First-principles data

compound; symmetry; system; method; computed electronic band gap of the surface [eV]
Cs3NaPt2(CN)8·3H2O(11-1) surface; C2/c; terminated by N over C, NH, Cs (out of CsC), C, H, Pt (out of PtN), half a plane of C2O2, N (out of PtN), C (out of CsC), Cs, N and H; r2SCAN+rVV10; 2.33
orthorhombic strontium digermanide(100) surface; -; terminated by Sr over Ge; DFT (r2SCAN); 0.63
Y2MgHfO6(111) surface; P21/c; terminated by O over 2 O, O and O; DFT (r2SCAN); 4.37
HfGe2F8(100) surface; C2/m; terminated by Ge over 3 F; r2SCAN+rVV10; 4.69
β-lanthanum disulfide(201) surface; -; terminated by S over S and 2 S; DFT (r2SCAN); 0.92
KCa(NH2)3(010) surface; P21/c; terminated by H over KNH3; DFT (r2SCAN); 2.74
ScAlCO(01-12) surface; R-3m; terminated by Al over O; DFT (r2SCAN); 0.62
VCoSi; Pnma; (101) surface, ending in VSi over V; DFT (r2SCAN); 0.00
galena (PbS); Fm-3m; (210) surface, ending in PbS over PbS; r2SCAN+rVV10; 0.58
Sr2ZnHfS5(100) surface; Cmc21; terminated by Sr2ZnHfS5 over Sr2ZnHfS5; DFT (r2SCAN); 1.09
stannite CuZn2GaSe4; I-42m; (001) surface, ending in half a plane of Zn over 2 Se; DFT (r2SCAN); 1.04
Sr2CaO3(10-11) surface; P-3m1; terminated by half a plane of Ca over O; DFT (r2SCAN); 2.44
SrAu2SiTe4(010) surface; I222; terminated by AuTe2 over SrSi; r2SCAN+rVV10; 0.20
Mn3SiO4F2(100) surface; Pnma; terminated by 2 F over MnO; r2SCAN+U; 2.70
HfSe2S(100) surface; P21/m; terminated by Se over Hf; r2SCAN+rVV10; 0.41
GaO; Imm2; (010) surface, ending in Ga over 2 O; DFT (r2SCAN); 1.42
BaFeF4(100) surface; Cmc21; terminated by half a plane of BaFeF4 over BaFeF4; r2SCAN+U; 2.89
C8H4ClN2OTl; P21/c; (012) surface, ending in H over TlH2 and C; r2SCAN+rVV10; 2.27
CrH16C8O2Br2(001) surface; P-1; terminated by half a plane of H over half a plane of H and C; r2SCAN+rVV10; 1.39
ordered Mg0.5Zn0.5Te(101) surface; I-42d; terminated by half a plane of Te over Mg; r2SCAN+rVV10; 2.33
Sr2In2O5; C2/m; (20-1) surface, ending in half a plane of O over Sr; DFT (r2SCAN); 2.03
rutile nickel(II) fluoride(100) surface; -; terminated by F over Ni; r2SCAN+U; 4.20
magnesium pyrovanadate(010) surface; P-1; terminated by O over O, O and Mg2V; DFT (r2SCAN); 3.12
half-Heusler TiIrSb(110) surface; -; terminated by TiIrSb over TiIrSb; DFT (r2SCAN); 0.30